HSE06 run on Hf4SeS in P-6m2, no. 187, point defect Va_S^{0}, 24-atom host supercell, chemical potentials taken from the elemental phases (remark: doubtful: it includes the strain energy of another functional's geometry) finished: formation energy = 4.6 eV
vdW-DF-cx run on Ba2Au3CuAs4 in C222, no. 21, point defect Ag_Au (5-fold site), 1 of 9 replaced finished: average DOS within approximately ±0.4 eV of the Fermi level = 0.365 states/eV per atom
r2SCAN+rVV10 run on Mo2GaC MAX phase in P63/mmc, Co substituting for Mo, 1 in 16 finished: substitutional energy = 0.8 eV
HISS run on Co in P6/mmm, (0001) surface, 5.6 Å film (remark: doubtful: the cells may be in different spin or electronic states, so their differences needn't come from the stated change) finished: average DOS within approximately ±0.2 eV of the Fermi level = 0.135 states/eV per atom, spin polarization near the Fermi level = 57.73 %, maximum spin magnetic moment on a single atom = 2.121 μ_B
r2SCAN+SOC run on SrLaAuIn in F-43m, no. 216 finished: average DOS within approximately ±0.4 eV of the Fermi level = 0.630 states/eV per atom
LDA run on Cs2NiH4 in I4/mmm, no. 139, (100) surface plane, film 9.1 angstroms in thickness finished: ionization potential (IP) = 2.9 eV
optB88-vdW run on Hf3ZrCo2 in Pmc21 finished: average DOS within approximately ±0.4 eV of the Fermi level = 0.775 states/eV per atom
r2SCAN run on Sr2Ba3CdPb2Te8 in C2/m finished: crystallographic density D_x = 5.768 g/cc, average nearest-neighbour interatomic distance = 3.312 angstrom, unit cell dimension a = 16.56 angstrom, lattice constant b = 9.529 angstrom, c lattice constant = 9.521 angstrom, lattice angle β of the conventional cell = 125.1 degrees